DFT results

When Cu₅Sn [R32, No. 155] (at the lattice parameters of Cu₅Ge) is calculated with r2SCAN+SOC, the DOS near EF (about ±0.2 eV) is 0.254 states/eV per atom.
We ran HSE06+D3(BJ) on ZrTe₂ (zirconium ditelluride) [R-3m, No. 166] ([11-20] axis strained uniaxially by -1.2%) and found that its DOS near EF (about ±0.2 eV) is 0.213 states/eV per atom, its Fermi velocity averaged over the Fermi surface is 6.068 10⁵ m/s, its strain energy Es is 1.000 meV atom⁻¹ and its applied uniaxial stress (σ > 0 for tension) is -0.806 GPa.
We ran DFT-LDA on Zr₄LiCu [Cmmm, No. 65] and found that its DOS near EF (about ±0.2 eV) is 0.654 states/eV per atom.
When AlRuGa [Cmcm, No. 63] (at the lattice parameters of MgRuGa) is calculated with GGA-PBEsol (remark: doubtful: the average over energy may be far from the value at the Fermi level itself, and can even change the other way), the DOS near EF (about ±0.2 eV) is 0.329 states/eV per atom.
When Ca₂ZnSnN [P4/mmm, No. 123] is calculated with TM, the DOS near EF (about ±0.2 eV) is 0.358 states/eV per atom.
We ran r2SCAN meta-GGA on InNiBi [F-43m, No. 216] and found that its DOS near EF (about ±0.2 eV) is 0.394 states/eV per atom, its Fermi velocity averaged over the Fermi surface is 7.799 10⁵ m/s, its Hill shear modulus is 28.84 GPa, its Young's modulus (Voigt–Reuss–Hill average) is 77.44 GPa, its second-order elastic constant C11 is 140.1 GPa and its second-order elastic constant C12 is 53.06 GPa.
When Cr₃Cu₂ [I4/mmm, No. 139] (at a pressure of 4 GPa) is calculated with r2SCAN meta-GGA (remark: doubtful), the DOS near EF (about ±0.2 eV) is 0.434 states/eV per atom, the spin polarisation near the Fermi level is 25.04 % and the largest on-site spin moment is 2.865 μ_B.
When LaCuSi [I-4m2, No. 119] is calculated with vdW-DF2, the DOS near EF (about ±0.2 eV) is 0.740 states/eV per atom.
When B1 tantalum monocarbide (ε_biax = +0.8% in the (110) plane) is calculated with HSE06 hybrid DFT, the DOS near EF (about ±0.2 eV) is 0.253 states/eV per atom, the Fermi velocity averaged over the Fermi surface is 11.82 10⁵ m/s, the strain energy Es is 3.091 meV atom⁻¹ and the avg. in-plane stress (+ = tension) is 5.609 GPa.
We ran HSE06 hybrid DFT on BaSn₂ [Imma, No. 74] and found that its DOS near EF (about ±0.2 eV) is 0.374 states/eV per atom.
When CrSeTe [P3m1, No. 156] is calculated with DFT-LDA, the DOS near EF (about ±0.2 eV) is 0.597 states/eV per atom, the Fermi velocity averaged over the Fermi surface is 3.876 10⁵ m/s, the spin polarisation near the Fermi level is 57.24 % and the largest on-site spin moment is 2.454 μ_B.
We ran HSE06 hybrid DFT on Cu₃Ge (copper germanide) [I4/mmm, No. 139] and found that its DOS near EF (about ±0.2 eV) is 0.201 states/eV per atom and its Fermi velocity averaged over the Fermi surface is 10.58 10⁵ m/s.
When HfPdZn₄ [P6/mmm, No. 191] is calculated with DFT-LDA, the DOS near EF (about ±0.2 eV) is 0.294 states/eV per atom.
When ScMnNi4 [F-43m] is calculated with AM05, the DOS near EF (about ±0.2 eV) is 0.873 states/eV per atom, the spin polarisation near the Fermi level is -46.13 % and the largest on-site spin moment is 3.718 μ_B.
When MnNiPtAl [F-43m, No. 216] is calculated with DFT-LDA, the DOS near EF (about ±0.2 eV) is 0.611 states/eV per atom, the Fermi velocity averaged over the Fermi surface is 4.694 10⁵ m/s, the spin polarisation near the Fermi level is -30.98 % and the largest on-site spin moment is 3.458 μ_B.
When Sn₂Se [Cmcm, No. 63] (at a pressure of 2 GPa) is calculated with optB86b-vdW, the DOS near EF (about ±0.2 eV) is 0.089 states/eV per atom.
When CaLa₂Hg₃ [P4/mmm, No. 123] is calculated with DFT-LDA, the DOS near EF (about ±0.2 eV) is 1.010 states/eV per atom.
We ran DFT-LDA on GeSe2 [P63mc] (-3% biaxial strain in the (0001) plane) and found that its DOS near EF (about ±0.2 eV) is 0.313 states/eV per atom, its strain energy Es is 12.89 meV atom⁻¹ and its avg. in-plane stress (+ = tension) is -3.406 GPa.
When CaLiIn₅ [P4/mmm, No. 123] (at the lattice parameters of CaZnIn₅) is calculated with WC, the DOS near EF (about ±0.2 eV) is 0.486 states/eV per atom.
When Sc₆AlSn [P4/mmm, No. 123] is calculated with SCAN, the DOS near EF (about ±0.2 eV) is 1.710 states/eV per atom.
When ScZrRhCu [F-43m, No. 216] (ε_biax = +1.5% in the (001) plane) is calculated with LDA (VWN), the DOS near EF (about ±0.2 eV) is 0.781 states/eV per atom and the Fermi velocity averaged over the Fermi surface is 3.768 10⁵ m/s.
When MgTiGa2 [P4/mmm] (+1.6% uniaxial strain along [001], other dimensions held) is calculated with mTASK, the DOS near EF (about ±0.2 eV) is 0.328 states/eV per atom and the Fermi velocity averaged over the Fermi surface is 5.866 10⁵ m/s.
When delta-AuSn ([11-20] axis strained uniaxially by +0.5%) is calculated with LDA (VWN), the DOS near EF (about ±0.2 eV) is 0.330 states/eV per atom and the Fermi velocity averaged over the Fermi surface is 11.35 10⁵ m/s.
When Nb₂C (niobium subcarbide) [P-3m1, No. 164] (ε_biax = +0.8% in the (10-10) plane) is calculated with HSE06 hybrid DFT, the DOS near EF (about ±0.2 eV) is 0.222 states/eV per atom, the Fermi velocity averaged over the Fermi surface is 3.709 10⁵ m/s, the strain energy Es is 1.938 meV atom⁻¹ and the avg. in-plane stress (+ = tension) is 3.234 GPa.